First-principles data

| formula | symmetry | theory | ΔHf [eV atom⁻¹] |
|---|---|---|---|
| orthorhombic Al5Pt2Ca | Immm, no. 71 | r2SCAN meta-GGA | -0.87 |
| orthorhombic SnMn2Zr2 | Cmmm, no. 65 | r2SCAN meta-GGA | -0.19 |
| orthorhombic RaSbO2Cl | Cmcm, no. 63 | r2SCAN meta-GGA | -2.27 |
| cubic AlFeMnTi | F-43m, no. 216 | r2SCAN meta-GGA | -0.31 |
| monoclinic BaK5I6 | C2/m, no. 12 | r²SCAN+rVV10 | -1.61 |
| orthorhombic GaAuAg14 | Amm2, no. 38 | r2SCAN meta-GGA | -0.01 |
| orthorhombic HgCuCsF6 | Imma, no. 74 | r2SCAN meta-GGA | -2.03 |
| KCmSiS4 | P21 | r²SCAN+rVV10 | -1.61 |
| La2PdGe3 | Pmm2 | r2SCAN meta-GGA | -0.95 |
| triclinic Al3Si2O10H3 | P-1, no. 2 | r2SCAN meta-GGA | -2.66 |
| monoclinic ZnPd4Mg | C2/m, no. 12 | r2SCAN meta-GGA | -0.50 |
| tetragonal Al2Co3Mo | P4/mmm, no. 123 | r2SCAN meta-GGA | -0.32 |
| hexagonal Sn2GaSc6 | P-62m, no. 189 | r2SCAN meta-GGA | -0.63 |
| Sr3PtGa3 | C2/m | r2SCAN meta-GGA | -0.65 |
| cubic Nb3PuBa4O12 | Im-3m, no. 229 | r2SCAN meta-GGA | -3.14 |
| TiPd8Sn2 | C2/m | r2SCAN meta-GGA | -0.50 |